Calculated properties

| crystal | case | functional | remark | Arrhenius-form activation energy for release of the gaseous product from the surface at 250 °C [eV] | log10 k in s⁻¹ for the product desorption step at 250 °C |
|---|---|---|---|---|---|
| a-SiO₂ (4.1 OH/nm²) | reaction O-H* + Ru(EtCp)2 → O-Ru(EtCp)* + EtCpH (Ru(EtCp)2 = bis(ethylcyclopentadienyl)ruthenium) at a full inhibitor layer of butyl(dimethylamino)dimethylsilane (bound by SiMe2(nBu)(NMe2) + H* → SiC6H15* + C2H7N; 2.1 per nm²), less one molecule per cell,, at a gas pressure of 10 Pa, in a 1.45 nm² simulation cell | transition-state theory on HSE06-D3(BJ)//r2SCAN+rVV10 | not checked against measurements; one patch of a glass that a learned potential made; the separated products may be too high; the slab has a lower form; with estimated vibrations | 1.12 | 6.1 |